Simulation summary

DFT-HSE06 predicts that β-hafnium metal has an average DOS within approximately ±0.4 eV of the Fermi level of 1.576 states/eV per atom.
DFT-HSE06 gives Ta2Ir2AlSb (I-42d) a calculated bandgap of 1.25 eV.